Computed values

Task: estimate the r²SCAN+rVV10 result for rock salt-type Al0.75Sc0.25N:Mg,Si (4.17% Mg, 4.17% Si, relative to all cations) (fully relaxed, single Al32Sc12Si2Mg2N48 SQS).
Answer: Q_Bader(Al), mean 2.53 e, Q_Bader(Sc), mean 1.89 e, Q_Bader(Mg), mean 1.71 e, Q_Bader(Si), mean 3.09 e and Q_Bader(N), mean -2.36 e

Q: What does HSE06 on r²SCAN geometries give for an In atom (bonded to 6 O; 2.78 Å from the defect) at interstitial H (charge -1; as a hydroxyl; nearest metals Zn at 2.5 Å, Zn at 2.7 Å, In at 2.8 Å, In at 2.8 Å and In at 2.9 Å) in amorphous oxide of In and Zn in the atomic ratio 5:1 (remark: such values missed their lab check, which had only other elements; a learned potential made the glass; it may ionize in a larger cell; metals trap two of the electrons, and in HSE06 such forms are almost never as stable as charge +1; the sign means little, as η is near 1)?
A: The ¹¹⁵In quadrupolar coupling constant C_Q is -204 MHz.

Q: What does RPBE//rev-vdW-DF2 give for the bond-scission step SiCl3N(C(CH3)(NCH3))(CH3)* -> SiCl2N(C(CH3)(NCH3))(CH3)* + Cl* on Ni/Si-terminated NiSi(010) in the b < a < c axis setting (remark: a lower, chelated state may have been missed; may include a sideways shift of the top layer, which this method favours; the saddle is mainly another motion than the bond's breaking)?
A: The activation energy (Ea) relative to the adsorbed reactant state is 0.94 eV.

Q: What does B3LYP-D4/C-PCM give for Si–N bond cleavage by H3PO4 together with H3O⁺ in the silicon nitride cluster model Si(NH2)F2-NHSiH3 in aqueous solution (associative route in 1 M pre-associated etchant with 3 extra explicit solvent waters) (remark: this method missed its lab check; probably overstates the barrier, as another protonated group would leave first; ωB97M-V's Si-N barriers are far below those from measured etch rates)?
A: The Gibbs free energy at 25 °C of the upper point relative to the lower point (points taken from the ωB97M-V barrier) is 51.5 kJ mol⁻¹.

Q: What does LAK on r²SCAN geometries give for an In atom (neighbours O at 2.01, 2.08, 2.24 and 2.30 Å; nearest metal Ga at 2.82 Å; 2.66 Å from the defect) with the most spin in its sphere at an O vacancy holding one H (charge 0; as H on metal; the missing O was bonded to 1 In and 2 Ga; nearest metals Ga at 2.0 Å, Ga at 2.3 Å, In at 2.4 Å, In at 2.7 Å and In at 3.5 Å) in amorphous In-Ga oxide (In:Ga = 1:1) (remark: a learned potential made the glass; this form is never the stable one in HSE06)?
A: The l = 0 component of the spin population in the atom's PAW augmentation sphere is 0.095 electrons, the α minus β p-electron population in the atom's PAW sphere is 0.084 electrons and the d component of the site-projected spin magnetisation (PAW sphere) is 0.009 electrons.

Q: What does hybrid DFT (HSE06) give for Ag on Si's site in 3C-SiC (F-43m) (3C polytype, charge -1, spin 1, about C3v symmetry, nucleus: Si with 4 C at 1.82 to 1.89 Å, 1.82 Å from the atom with the most spin, mean of 3 alike) (remark: the isotropic part lacks core polarization)?
A: The ²⁹Si isotropic hyperfine coupling constant is 10.1 MHz and the A_dip(²⁹Si) (A∥ = A_iso + 2A_dip) is 0.18 MHz.

Q: What does binary-encounter-Bethe (BEB) theory on G0W0 levels//ωB97X-D3(BJ) give for gaseous Mo(O)Me (name: methyloxomolybdenum) (remark: not checked against measurements)?
A: The total electron impact ionisation cross-section at 50 eV is 10.1 Å², the total electron impact ionisation cross-section at 70 eV is 10.6 Å², the total electron impact ionisation cross-section at 100 eV is 10.3 Å², the total electron impact ionisation cross-section at 200 eV is 8.29 Å², the total electron impact ionisation cross-section at 500 eV is 4.93 Å² and the total electron impact ionisation cross-section at 1000 eV is 3.01 Å².

Q: What does LAK on r²SCAN geometries give for a Zn atom (bonded to 4 O; 2.64 Å from the defect) at interstitial H (charge -1; as a hydroxyl; nearest metals Zn at 2.4 Å, Zn at 2.4 Å, Zn at 2.5 Å, Zn at 2.6 Å and Zn at 2.6 Å) in amorphous In-Zn oxide (In:Zn = 1:5) (remark: such values missed their lab check; a learned potential made the glass; it may ionize in a larger cell; metals trap two of the electrons, and in HSE06 such forms are almost never as stable as charge +1; includes a lasting rearrangement of the glass; the sign means little, as η is near 1)?
A: The QCC C_Q for Zn-67 is 21.6 MHz.